Computed values

- Rb3Hg4F12 in Im-3: r²SCAN size of the Hg NMR quadrupolar coupling CQ 64.7 MHz, highest Hg NQR frequency 32.4 MHz
- In2IrO6 in Pnnm: r²SCAN size of the Ir NMR quadrupolar coupling CQ 436 MHz, highest Ir NQR frequency 218 MHz
- ZrAu2Zn8 in Immm: r²SCAN size of the Au NMR quadrupolar coupling CQ 162 MHz, highest Au NQR frequency 82.1 MHz
- CuHg2GaSe4 in I-42m: r2SCAN+rVV10 size of the Hg NMR quadrupolar coupling CQ 86.5 MHz, highest Hg NQR frequency 43.3 MHz
- Na2OsF6 in P-31m: r²SCAN size of the Os NMR quadrupolar coupling CQ 957 MHz, highest Os NQR frequency 479 MHz
- PdAu2Zn3 in P4/mmm: r²SCAN size of the Au NMR quadrupolar coupling CQ 24.6 MHz, highest Au NQR frequency 12.3 MHz
- La2Ni4IrSb3 in P-4m2: r²SCAN size of the Ir NMR quadrupolar coupling CQ 157 MHz, highest Ir NQR frequency 78.5 MHz
- BaIr2GeB in I4mm: r²SCAN size of the Ir NMR quadrupolar coupling CQ 536 MHz, highest Ir NQR frequency 277 MHz
- Ba8SrIn2 in Imm2: r²SCAN size of the In NMR quadrupolar coupling CQ 85.8 MHz, highest In NQR frequency 14.3 MHz
- K2SrHgCl6 in R3: r2SCAN+rVV10 size of the Hg NMR quadrupolar coupling CQ 24.2 MHz, highest Hg NQR frequency 12.1 MHz
- Cs2HgSe2 in Pbam: r2SCAN+rVV10 size of the Hg NMR quadrupolar coupling CQ 677 MHz, highest Hg NQR frequency 339 MHz
- KAuC2 in P4/mmm: r²SCAN size of the Au NMR quadrupolar coupling CQ 1322 MHz, highest Au NQR frequency 661 MHz, EFG Vzz (C) -4.44 ×10²¹ V/m², electric field gradient asymmetry η at the carbon nucleus 0.00
- AgCuHgGeS4 in I-4: r²SCAN size of the Ge NMR quadrupolar coupling CQ 1.62 MHz, highest Ge NQR frequency 0.270 MHz
- MnIrO4 in I4_1md: r2SCAN+U size of the Ir NMR quadrupolar coupling CQ 268 MHz, highest Ir NQR frequency 139 MHz
- Nb2Ir2InBi in I-42d: r²SCAN size of the Ir NMR quadrupolar coupling CQ 238 MHz, highest Ir NQR frequency 134 MHz
- LaAu4 in I4/mmm: r²SCAN size of the Au NMR quadrupolar coupling CQ 196 MHz, highest Au NQR frequency 112 MHz
- Ba3Sr3NbO8 in R-3m: r²SCAN size of the Sr NMR quadrupolar coupling CQ 70.1 MHz, highest Sr NQR frequency 11.7 MHz, EFG Vzz (Nb) 1.76 ×10²¹ V/m², electric field gradient asymmetry η at the niobium nucleus 0.00, size of the Nb NMR quadrupolar coupling CQ 13.6 MHz, highest Nb NQR frequency 2.27 MHz
- Rb2NaHgCl5 in Cmc2_1: r2SCAN+rVV10 size of the Hg NMR quadrupolar coupling CQ 183 MHz, highest Hg NQR frequency 97.6 MHz
- Cs3KAu2Sb2 in Pm: r2SCAN+rVV10 size of the Au NMR quadrupolar coupling CQ 682 MHz, highest Au NQR frequency 342 MHz
- MnAuZn3 in Cmcm: r²SCAN size of the Au NMR quadrupolar coupling CQ 101 MHz, highest Au NQR frequency 50.8 MHz
- NiAu2Bi4 in R-3m: r2SCAN+rVV10 size of the Au NMR quadrupolar coupling CQ 91.6 MHz, highest Au NQR frequency 45.8 MHz
- La2TcPt3Si4 in P-4m2: r²SCAN size of the Tc NMR quadrupolar coupling CQ 12.9 MHz, highest Tc NQR frequency 2.15 MHz
- Sr3CuIrO6 in C2/c: r²SCAN size of the Ir NMR quadrupolar coupling CQ 570 MHz, highest Ir NQR frequency 299 MHz
- TaMoPt2 in I4/mmm: r²SCAN size of the Mo NMR quadrupolar coupling CQ 0.131 MHz, highest Mo NQR frequency 0.039 MHz, EFG Vzz (Pt) -13.0 ×10²¹ V/m², electric field gradient asymmetry η at the platinum nucleus 0.00